Computed values

| formula | space group | theory | result |
|---|---|---|---|
| Pd2 Rh1 Se2 | Ibam, no. 72 | r2SCAN | calculated band gap Eg 0.0 eV |
| LaCuSeS | P21/c | r2SCAN | centroid of the occupied Se 4p PDOS (E_VBM = 0) -3.11 eV; n(S 3p) per atom summed over filled states 4.7; centroid of the occupied S 3p PDOS (E_VBM = 0) -3.16 eV |
| ordered In₀.₁₂₅Al₀.₈₇₅N | Cm, no. 8 | r2SCAN | elastic constant C11 368 GPa; elastic constant C12 104 GPa; elastic constant C13 107 GPa; elastic constant C22 367 GPa; elastic constant C23 132 GPa; elastic constant C33 373 GPa |
| K2 Np1 S6 Zr2 | C2/m, no. 12 | r2SCAN+rVV10 | cell volume per atom 26 Å3/atom |
| Nb2PS10 | P21212 | r2SCAN+rVV10 | formation energy -0.7 eV per atom |
| RhPt6Cu | P4/mmm | r2SCAN | formation energy -0.1 eV per atom |
| Co5 Cu1 O8 | R3̄m, no. 166 | r2SCAN+U | electron effective mass m* 2.50 m₀ |
| Au5Ga2Sn2 | C2/m | r2SCAN | density of electronic states at εF 0.39 per eV per atom |
| B3 Ir1 W3 | Cmcm, no. 63 | r2SCAN | average net Bader charge per W atom 0.94 e; average net Bader charge per Ir atom -1.00 e; average net Bader charge per B atom -0.61 e |
| PbIrCl6 | P-1 | HSE06 | calculated lowest direct bandgap 1.07 eV |
| cubic ZnIn2S4 | Fd-3m | r2SCAN + SOC | valence-band spin-splitting energy 0.00 meV; valence-band spin-splitting coefficient α 0.00 eV Å; conduction band spin-splitting energy 0.00 meV; conduction-band spin-splitting coefficient α 0.00 eV Å |
| Ca1 La1 P1 Te1 | R3m, no. 160 | HSE06 | calculated band gap Eg 1.4 eV |
| Bi1 Br6 K1 Mn1 | P3̄1c, no. 163 | r2SCAN+U+rVV10 | mean combined spin moment of each Mn atom and the polarization it induces 5 μB |
| Re3S4Cl | P21/c | r2SCAN | mean Re Bader volume 13.3 Å3; mean S Bader volume 26.2 Å3; mean Cl Bader volume 29.1 Å3 |
| SrAgGaAl2 | Imm2 | r2SCAN | ħω_p (intraband, unscreened) 5.26 eV; lowest bare plasma energy over all polarisations 5.00 eV; first (lowest) plasmon energy 12.79 eV; solar absorptance of an opaque sample 43 %; visible light transmission (VLT) through a 10 nm film 23 %; energy width ΔE of the hyperbolic window 0.00 eV |
| Mg6 Sn1 Zn1 | P4/mmm, no. 123 | r2SCAN | position of the reflectivity dip 610 nm; R_min at the reflectivity dip 76 % |
| As4 Ca3 Fe3 O16 | P2₁/c, no. 14 | HSE06 | largest absolute integrated magnetization in any Fe atomic sphere 3.43 μB |
| Ge2SiAs3 | C2/m | r2SCAN+rVV10 | average net Bader charge per Ge atom 0.32 e; average net Bader charge per Si atom 0.72 e; average net Bader charge per As atom -0.46 e |
| H1 I3 Zr1 | Ima2, no. 46 | r2SCAN+rVV10 | E_hull 52 meV atom⁻¹; E_coh 3.38 eV per atom; volumetric mass density 3.74 g/cm3; formation energy E_f calculated with spin–orbit coupling (SOC) -0.832 eV per atom |
| Ba1 O9 Te4 | C2/c, no. 15 | r2SCAN | elastic constant C46 1.8 GPa |
| Se3 Sr1 Te1 | Pnma, no. 62 | r2SCAN+rVV10 shifted to the HSE06 gap | calculated offset of the absorption onset above the band gap 0.27 eV; direct-transition absorption onset at α = 10 × 10⁴ cm⁻¹ 1.21 eV; absorption coefficient at 589 nm from direct transitions 70 per μm; ideal solar cell efficiency for a 0.5 μm thick absorber with direct absorption only 6.4 % |
| Ag1 La5 Se8 | I4̄, no. 82 | r2SCAN+rVV10 shifted to the HSE06 gap | n(E ⊥ c) at 589 nm 3.23; refractive index at 589 nm for light polarized along c 3.17 |
| LaGaAl3 | I4mm | r2SCAN | cell volume per atom 21 Å3/atom |
| C5 Ni3 Y4 | C2/m, no. 12 | r2SCAN | elastic constant C44 39.6 GPa; elastic constant C55 89.9 GPa; elastic constant C66 41.0 GPa; elastic constant C15 -32.3 GPa; elastic constant C25 20.6 GPa; elastic constant C35 -7.5 GPa |